Sn7InAu2 (space group #1) / r2SCAN (remark: doubtful) / enthalpy of mixing ΔH_mix from the Ccce end members AuSn4 and AuIn4 -3.855 meV atom⁻¹